## In₅CuTe₈ (P4̄2m)
r2SCAN+rVV10 results
centroid of the Cu-projected phonon DOS: 116 cm⁻¹
centroid of the In-projected phonon DOS: 114 cm⁻¹
centroid of the Te-projected phonon DOS: 102 cm⁻¹

## WN₂ (Fd3̄m)
r2SCAN meta-GGA results
centroid of the W-projected phonon DOS: 215 cm⁻¹
centroid of the N-projected phonon DOS: 492 cm⁻¹

## Pt₃Sr₂O₈ (R3̄m)
r2SCAN meta-GGA results
centroid of the Sr-projected phonon DOS: 156 cm⁻¹
centroid of the Pt-projected phonon DOS: 196 cm⁻¹
centroid of the O-projected phonon DOS: 479 cm⁻¹

## Cs2RbF3 (I4/mmm)
r2SCAN meta-GGA results
centroid of the Cs-projected phonon DOS: 64 cm⁻¹
centroid of the Rb-projected phonon DOS: 73 cm⁻¹
centroid of the F-projected phonon DOS: 156 cm⁻¹

## AlLu₃O₆ (Cmc2₁)
r2SCAN meta-GGA results
centroid of the Lu-projected phonon DOS: 139 cm⁻¹
centroid of the Al-projected phonon DOS: 482 cm⁻¹
centroid of the O-projected phonon DOS: 450 cm⁻¹

## Sr2ZnO3 (Pnma)
r2SCAN meta-GGA results
centroid of the Sr-projected phonon DOS: 148 cm⁻¹
centroid of the Zn-projected phonon DOS: 192 cm⁻¹
centroid of the O-projected phonon DOS: 353 cm⁻¹

## Ba6Mg23 (Fm-3m)
r2SCAN meta-GGA results
centroid of the Ba-projected phonon DOS: 69 cm⁻¹
centroid of the Mg-projected phonon DOS: 165 cm⁻¹

## RbCaCO₃F (P6̄2m)
r2SCAN meta-GGA results
centroid of the Rb-projected phonon DOS: 78 cm⁻¹
centroid of the Ca-projected phonon DOS: 241 cm⁻¹
centroid of the C-projected phonon DOS: 1006 cm⁻¹
centroid of the O-projected phonon DOS: 477 cm⁻¹
centroid of the F-projected phonon DOS: 208 cm⁻¹

## Nb₅Si₃ (I4/mcm)
r2SCAN meta-GGA results
centroid of the Nb-projected phonon DOS: 187 cm⁻¹
centroid of the Si-projected phonon DOS: 320 cm⁻¹

## CrMnAs (P4/nmm)
r2SCAN meta-GGA results
centroid of the Cr-projected phonon DOS: 182 cm⁻¹
centroid of the Mn-projected phonon DOS: 136 cm⁻¹
centroid of the As-projected phonon DOS: 161 cm⁻¹

## CuPSe (Pnma)
r2SCAN meta-GGA results
centroid of the Cu-projected phonon DOS: 142 cm⁻¹
centroid of the P-projected phonon DOS: 281 cm⁻¹
centroid of the Se-projected phonon DOS: 161 cm⁻¹

## C₂H₃N (Cmc2₁)
r2SCAN+rVV10 results
centroid of the C-projected phonon DOS: 746 cm⁻¹
centroid of the H-projected phonon DOS: 1621 cm⁻¹
centroid of the N-projected phonon DOS: 505 cm⁻¹

## RhGeTe₃ (R3̄)
r2SCAN+rVV10 results
centroid of the Rh-projected phonon DOS: 169 cm⁻¹
centroid of the Ge-projected phonon DOS: 187 cm⁻¹
centroid of the Te-projected phonon DOS: 119 cm⁻¹

## CuYO₃ (Pnma)
r2SCAN meta-GGA results
centroid of the Y-projected phonon DOS: 181 cm⁻¹
centroid of the Cu-projected phonon DOS: 273 cm⁻¹
centroid of the O-projected phonon DOS: 429 cm⁻¹

## westerveldite (FeAs)
r2SCAN meta-GGA results
centroid of the Fe-projected phonon DOS: 213 cm⁻¹
centroid of the As-projected phonon DOS: 189 cm⁻¹

## Ga₄HgAs₄Se (R3m)
r2SCAN+rVV10 results
centroid of the Hg-projected phonon DOS: 64 cm⁻¹
centroid of the Ga-projected phonon DOS: 177 cm⁻¹
centroid of the As-projected phonon DOS: 185 cm⁻¹
centroid of the Se-projected phonon DOS: 153 cm⁻¹

## Er₅Sb₃ (P6₃/mcm)
r2SCAN+rVV10 results
centroid of the Er-projected phonon DOS: 98 cm⁻¹
centroid of the Sb-projected phonon DOS: 124 cm⁻¹

## BiAlCo₂Nb₂ (I4̄2d)
r2SCAN meta-GGA results
centroid of the Nb-projected phonon DOS: 187 cm⁻¹
centroid of the Co-projected phonon DOS: 230 cm⁻¹
centroid of the Al-projected phonon DOS: 303 cm⁻¹
centroid of the Bi-projected phonon DOS: 123 cm⁻¹

## CaCl₂·2H₂O (Pbcn)
r2SCAN+rVV10 results
centroid of the Ca-projected phonon DOS: 193 cm⁻¹
centroid of the O-projected phonon DOS: 362 cm⁻¹
centroid of the H-projected phonon DOS: 1622 cm⁻¹
centroid of the Cl-projected phonon DOS: 145 cm⁻¹

## SrBiSbO6 (P-31c)
r2SCAN meta-GGA results
centroid of the Sr-projected phonon DOS: 124 cm⁻¹
centroid of the Bi-projected phonon DOS: 158 cm⁻¹
centroid of the Sb-projected phonon DOS: 230 cm⁻¹
centroid of the O-projected phonon DOS: 432 cm⁻¹

## Li₂BaMgP₂O₈ (P3̄)
r2SCAN meta-GGA results
centroid of the Li-projected phonon DOS: 382 cm⁻¹
centroid of the Ba-projected phonon DOS: 114 cm⁻¹
centroid of the Mg-projected phonon DOS: 302 cm⁻¹
centroid of the P-projected phonon DOS: 646 cm⁻¹
centroid of the O-projected phonon DOS: 505 cm⁻¹

## VP₂O₇ (P2₁)
r2SCAN+U results
centroid of the V-projected phonon DOS: 325 cm⁻¹
centroid of the P-projected phonon DOS: 633 cm⁻¹
centroid of the O-projected phonon DOS: 527 cm⁻¹

## CaSc2TiO6 (R3)
r2SCAN meta-GGA results
centroid of the Ca-projected phonon DOS: 234 cm⁻¹
centroid of the Sc-projected phonon DOS: 282 cm⁻¹
centroid of the Ti-projected phonon DOS: 306 cm⁻¹
centroid of the O-projected phonon DOS: 421 cm⁻¹

## Zn₄P₆N₁₂Te (I4̄3m)
r2SCAN meta-GGA results
centroid of the Zn-projected phonon DOS: 179 cm⁻¹
centroid of the P-projected phonon DOS: 588 cm⁻¹
centroid of the N-projected phonon DOS: 671 cm⁻¹
centroid of the Te-projected phonon DOS: 126 cm⁻¹